Computed values

tetragonal AlAg4Y5 [P4/mmm]; DFT-r2SCAN; E_form: -0.35 eV per atom
La4Co7Ge6 [Im-3m]; DFT-r2SCAN; E_form: -0.35 eV per atom
monoclinic C18H22Cl4N10O3Re2 [C2/m]; r²SCAN+rVV10; E_form: -0.19 eV per atom
Li(H2SO4)3(HSO4) [P1]; r²SCAN+rVV10; E_form: -1.35 eV per atom
monoclinic Yb2LiCl5 [C2/c]; DFT-r2SCAN; E_form: -2.48 eV per atom
rhombohedral InAu2RhBa6 [R3]; DFT-r2SCAN; E_form: -0.45 eV per atom
tetragonal Rh4RuY5 [P4/mmm]; DFT-r2SCAN; E_form: -0.77 eV per atom
tetragonal AgCoZr4 [P4/mmm]; DFT-r2SCAN; E_form: -0.15 eV per atom